| formula | space group | case | theory | remark | result |
|---|---|---|---|---|---|
| Sc3SeP2 | Immm, #71 | - | DFT (r2SCAN) | - | DOS within ~0.2 eV of EF 0.290 states/eV per atom |
| Mo2Ru | P4/mmm | - | r²SCAN+SOC | - | DOS within ~0.2 eV of EF 1.260 states/eV per atom |
| CuTi6Te2 | P-62m, #189 | - | SCAN | doubtful: the average over energy may be far from the value at the Fermi level itself, and can even change the other way | DOS within ~0.2 eV of EF 0.570 states/eV per atom |
| NbVMo2 | Imm2 | - | WC | - | DOS within ~0.2 eV of EF 0.674 states/eV per atom; Fermi velocity averaged over the Fermi surface 5.442 10⁵ m/s |
| MoV3Si2 | Fmm2, #42 | - | DFT (r2SCAN) | - | DOS within ~0.2 eV of EF 0.978 states/eV per atom; intraband plasma frequency ωp (isotropic average) 3.641 eV; ρ0λ averaged over transport directions 10.38 10⁻¹⁶ Ω m² |
| Os2Mg2P | P4/mbm, #127 | - | HSEsol | - | DOS within ~0.2 eV of EF 0.154 states/eV per atom |
| Hf6CNO | P312, #149 | [1-100] axis strained uniaxially by -3% | DFT (r2SCAN) | - | DOS within ~0.2 eV of EF 0.610 states/eV per atom; energy relative to the unstrained structure 12.49 meV/atom; uniaxial tensile stress (negative in compression) -8.474 GPa |
| Cu2MoTi3 | P-3m1, #164 | - | revTPSS | - | DOS within ~0.2 eV of EF 1.105 states/eV per atom |
| AuNb2Hf | P4/mmm, #123 | - | WC+SOC | - | DOS within ~0.2 eV of EF 0.854 states/eV per atom |
| trigonal barium disilicide | - | P = 4 GPa | DFT (r2SCAN) | doubtful | DOS within ~0.2 eV of EF 0.335 states/eV per atom |
| RuVSi | I4mm, #107 | in the unit cell of MoRuSi | TM | - | DOS within ~0.2 eV of EF 0.802 states/eV per atom; Fermi velocity averaged over the Fermi surface 2.840 10⁵ m/s |
| CoMgGe | P4/nmm, #129 | (001) in-plane biaxial strain of +1.5%, no out-of-plane cell relaxation | r²SCAN+rVV10 | - | DOS within ~0.2 eV of EF 0.542 states/eV per atom; energy relative to the unstrained structure 5.401 meV/atom; mean in-plane normal stress in the tension-positive convention 3.588 GPa |
| CuNiSr2Sb2 | P-6m2, #187 | -1.2% (0001) biaxial strain | r²SCAN+rVV10 | - | DOS within ~0.2 eV of EF 0.467 states/eV per atom; energy relative to the unstrained structure 3.623 meV/atom; mean in-plane normal stress in the tension-positive convention -2.049 GPa |
| Cu2V3 | I4/mmm, #139 | - | AM05 | - | DOS within ~0.2 eV of EF 0.730 states/eV per atom |
| Ta3Se | Pm-3n, #223 | - | MS-PBEl | - | DOS within ~0.2 eV of EF 0.503 states/eV per atom |
| ordered PtSi0.25Ge0.75 | Pmm2, #25 | in the unit cell of Sn4SiGe3 | SOGGA | - | DOS within ~0.2 eV of EF 0.924 states/eV per atom |
| SnAuPr | P6_3mc, #186 | in the unit cell of PrAuGe | optPBE-vdW | - | DOS within ~0.2 eV of EF 1.751 states/eV per atom; spin polarization around the Fermi energy 92.31 %; max. atomic spin moment ms 1.995 Bohr magnetons |
| MoTaCN | Pmn2_1, #31 | in the unit cell of TaNbCN | DFT (r2SCAN) | - | DOS within ~0.2 eV of EF 0.408 states/eV per atom |
| PtCoSe4 | P2/m, #10 | [010] axis strained uniaxially by -1.5% | SG4 | - | DOS within ~0.2 eV of EF 0.367 states/eV per atom |
| CrTi2 | Cmcm, #63 | P = 8 GPa | vdW-DF3-opt1 | - | DOS within ~0.2 eV of EF 1.376 states/eV per atom |
| Zr4AsC2S | P-6m2, #187 | - | DFT (r2SCAN) | - | DOS within ~0.2 eV of EF 0.382 states/eV per atom |
| scandium dioxide (ScO2) | P-1, #2 | - | DFT (PBEsol) | - | DOS within ~0.2 eV of EF 0.315 states/eV per atom |
| IrSr2O3 | Immm, #71 | - | DFT (r2SCAN) | - | DOS within ~0.2 eV of EF 0.255 states/eV per atom |
| Nb4Ta3Hf | P4/mmm, #123 | - | r²SCAN-L | - | DOS within ~0.2 eV of EF 1.602 states/eV per atom |